barium disulfide in #15, neutral Oᵢ center, supercell of 24 atoms, under sulfur-rich conditions / r2SCAN meta-GGA / formation enthalpy -1.1 eV
Sc₂ZrAs₂Se₂ in #47, neutral Sc_Se center (next to 2 Sc and 2 Zr), 28-atom supercell, referenced to the pure elements / DFT-LDA / formation enthalpy -0.9 eV
RuAl in R-3m, neutral Ru-on-Al antisite, under -1.5% of biaxial strain in the (111) plane, 32-atom cell, Ru-rich / DFT (PBE) (remark: doubtful: it includes the strain energy of another functional's geometry) / formation enthalpy 1.2 eV
SnSSe in P3m1, neutral Se vacancy (site 2 of 2), 24-atom cell, from the pure elements / PBE+D3(BJ) / formation enthalpy 1.3 eV
TiSn₂S₄Se₂ in #156, neutral Tiᵢ center, 36-atom supercell, referenced to the pure elements / SevenNet-0+D3(BJ) (machine-learned potential) / formation enthalpy -2.8 eV
vacancy-ordered double perovskite potassium hexabromoosmate, neutral V_K center, 36-atom supercell, referenced to the pure elements / PET-OMat-S (machine-learned potential) / formation enthalpy 3.3 eV
In₂Al₃As₄Sb in #160, neutral V_In center (next to 3 As and 1 Sb), 30-atom supercell, referenced to the pure elements / DFT (PBE) (remark: doubtful: it includes the strain energy of another functional's geometry) / formation enthalpy 2.4 eV
TaSi₃C₄ in #156, neutral C_Si center (site 1 of 3), 32-atom supercell, referenced to the pure elements / PET-MAD-S 1.6 (machine-learned potential) / formation enthalpy 4.6 eV
InGaAl₂N₄ in #111, neutral Al_In center, 32-atom supercell, referenced to the pure elements / DFT (PBE) / formation enthalpy -3.2 eV
Mo₄S₂Se₃Te₃ in #156, neutral V_Te center (site 2 of 3), 36-atom supercell, referenced to the pure elements / DFT-LDA (remark: doubtful: it includes the strain energy of another functional's geometry) / formation enthalpy 2.2 eV
Mg₃Zn₄S₆Se in #1, neutral V_Mg center (site 1 of 3), 28-atom supercell, referenced to the pure elements / SevenNet-l3i5+D3(BJ) (machine-learned potential) / formation enthalpy 5.5 eV
YAlO3 in Pnma, neutral Al vacancy, 40-atom cell, from the pure elements / MACE-MPA-0 (machine-learned potential) / formation enthalpy 11.6 eV
Hf2GeSiO8 in I-4, neutral O interstitial, 24-atom cell, from the pure elements / DFT (PBEsol) / formation enthalpy 2.2 eV
Mo₂SSe₂Te in #156, neutral Te_Mo center (next to 3 S and 3 Se), 24-atom supercell, referenced to the pure elements / DFT-LDA (remark: doubtful: it includes the strain energy of another functional's geometry) / formation enthalpy 4.9 eV
HfZrCN in R3m, neutral Hf vacancy, 28-atom cell, from the pure elements / r2SCAN meta-GGA (remark: doubtful: it includes the strain energy of another functional's geometry) / formation enthalpy 5.4 eV
Ge5Si2 in P-1, neutral O interstitial, 28-atom cell, Ge-rich / DFT-LDA (remark: doubtful: it includes the strain energy of another functional's geometry) / formation enthalpy -2.6 eV
Hf₂ZrMoPb₂ in #12, neutral Zr_Pb center, 36-atom supercell, referenced to the pure elements / r2SCAN meta-GGA / formation enthalpy 2.0 eV
WMoSSe3 in P3m1, neutral Se vacancy (site 1 of 3), 24-atom cell, from the pure elements / revPBE (remark: doubtful: it includes the strain energy of another functional's geometry) / formation enthalpy 2.3 eV
ordered Hf₀.₅Ti₀.₅N in #123, neutral V_Ti center, +2% biaxial (001) strain, 32-atom supercell, elemental reference states / DFT (PBEsol) / formation enthalpy 2.8 eV
Mg3CdZn2O6 in P3m1, neutral Zn vacancy (site 2 of 2), 36-atom cell, from the pure elements / DFT (PBEsol) (remark: doubtful: it includes the strain energy of another functional's geometry) / formation enthalpy 5.3 eV
HfTiC2 in R-3m, neutral H interstitial, 28-atom cell, from the pure elements / PET-OMAD-S (machine-learned potential) / formation enthalpy 0.2 eV
ordered WGe₀.₂₅Si₁.₇₅ in #38, neutral Ge_W center (next to 10 Si), 24-atom supercell, referenced to the pure elements / PET-MAD-S 1.6 (machine-learned potential) / formation enthalpy 5.3 eV
GaAl₄P₄As in #8, neutral V_Al center (site 1 of 4), 30-atom supercell, referenced to the pure elements / SevenNet-0 (machine-learned potential) / formation enthalpy 3.4 eV
magnesium titanate in #12, neutral V_O center (5-fold site), 30-atom supercell, referenced to the pure elements / r2SCAN meta-GGA / formation enthalpy 6.5 eV